- ZnO(100) slab (Pbca), 8.2 Å slab: DFT-r2SCAN surface formation energy 0.72 J m-2
- AgBiSF2 (Cmcm), (110) surface, 11.0 Å film: DFT-PBEsol conduction band minimum below the vacuum level 3.44 eV